Calculated properties

* beta-Si3N4 [P63/m], point defect H_i, net spin 1 μB at charge 0 and 0 μB at charge -1, in a metastable form at charge -1: HISS (remark: one charge is never the lowest (negative U); such values missed their lab check) Eem for electron capture at q = 0 (vertical, if radiative) 1.60 eV, optical ionization energy (vertical) for electron detrapping from charge -1 5.58 eV, vertical emission energy for radiative hole capture at charge state -1 1.04 eV, optical ionization energy (vertical) for hole detrapping from charge 0 5.02 eV
* polar orthorhombic HfO2 [Pca21], point defect Ti_Hf, net spin 2 μB at charge +2 and 1 μB at charge +1: DFT (r2SCAN) (remark: the same atoms are lower as another defect; one charge would lose its carrier to a band; such energies were too low in their lab check) Eem for electron capture at q = +2 (vertical, if radiative) 4.23 eV, optical ionization energy (vertical) for hole detrapping from charge +2 0.71 eV